Task: estimate the r²SCAN result for rhombohedral Al<sub>4</sub>AuLaGe<sub>2</sub> (R-3m).
Answer: mass per unit volume 5.87 g/cc, decomposition energy (negative if stable) -12 meV atom⁻¹, E<sub>coh</sub> 4.23 eV/atom and electronic DOS g(E<sub>F</sub>) 0.20 per eV per atom